r2SCAN+rVV10 with HSE06 band edges gives O vacancy in C12H6Li2O4 (P21/c) (site 4e at 0.1 0.67 0.57) a transition level above valence band (+1/0) of 1.50 eV and a transition level below conduction band (+1/0) of 1.77 eV.

HSE06 predicts that a random alloy of Bi2S0.312Se2.688 (Pnma) has a calculated band gap of 1.62 eV.

HSE06 gives the hydrogen–tellurium complex (H(i)–Te(As)) in zincblende AlAs (F-43m, no. 216) (remark: Te_As–H_i(+2) is lower with its parts further apart) a binding energy (positive if they attract) (Fermi level at the valence band's top) of -0.47 eV.

r2SCAN with HSE06 band edges predicts that the magnesium vacancy (V(Mg)) in normal spinel TiMg2O4 (Fd-3m, no. 227) (in the growth that favours it most) has a formation energy with Fermi level at valence band top (charge +3) of 2.76 eV, a formation energy with Fermi level at valence band top (charge -1) of 6.04 eV and a formation energy with Fermi level at valence band top (charge -2) of 7.96 eV.

HSE06 gives a (10-11)-oriented surface of rhombohedral CaFe2O7B2 (R32, no. 155) (outermost layer half a layer of CaO2, subsurface OB, Fe, O, O, O, Fe, OB and CaO2, from the bulk band edges) an electron affinity of 2.20 eV.

r2SCAN with HSE06 band edges predicts that Pt vacancy in Na2PtH6 (Fm-3m) has a unpaired electrons (charge +2) of 0.00, a unpaired electrons (charge +1) of 1 and a unpaired electrons (charge 0) of 0.00.

r2SCAN gives a (01-12)-oriented surface of rhombohedral Gd2CCl (R-3m, no. 166) (outermost layer Gd, subsurface CCl) a tensile surface stress averaged over directions of 1.3 N/m.

HSE06 predicts that hydrogen in an interstitial position (H(i)) in tetragonal ZnHgS2 (P-4m2, no. 115) has a transition level above valence band (+1/0) of 1.54 eV and a transition level below conduction band (+1/0) of 0.00 eV.